Computed values

When V(Sc)⁰ (6-fold site) in AlSc3O6 (C2/m) (40-site supercell) is calculated with GGA-PBEsol, the net spin moment of the cell is 2.942 μB and the largest spin moment on one atom is 0.576 μB.
When V(Sc)⁰ (13-fold site) in GaCo2Sc3 (P4/mmm) (24-site supercell) is calculated with HSE (remark: doubtful), the net spin moment of the cell is 3.152 μB.
When P substituting for C in BaCF (C2/m) (1 in 8) is calculated with r²SCAN, the net spin moment of the cell is 1 μB and the largest spin moment on one atom is 0.220 μB.
When Be(Ga) (site 2 of 2) in monoclinic Ga2S3 (Cc) (site fraction 1/12) is calculated with r²SCAN (remark: doubtful), the net spin moment of the cell is 0.333 μB and the largest spin moment on one atom is 0.113 μB.
When F(O) (site 4 of 4) in KSO4 (P-1) (site fraction 1/16) is calculated with GGA-PBEsol, the net spin moment of the cell is 1 μB and the largest spin moment on one atom is 0.348 μB.
When a neutral Gd vacancy (5-fold site) in Gd2Cl3 (C2/m) (30-atom cell) is calculated with MGGAC, the net spin moment of the cell is 80 μB and the largest spin moment on one atom is 6.948 μB.
We ran GGA-PBEsol on N(O) (site 3 of 4) in Mo3Gd2O12 (P-421m) (site fraction 1/24) and found that its net spin moment of the cell is 29 μB and its largest spin moment on one atom is 6.861 μB.
When Si substituting for Sb in Ca3SbBr3 (Pm-3m) (1 in 4) is calculated with GGA-PBEsol (remark: doubtful: the moment doesn't fit the electron count, so bands are partly filled on this k-mesh), the net spin moment of the cell is 0.778 μB and the largest spin moment on one atom is 0.272 μB.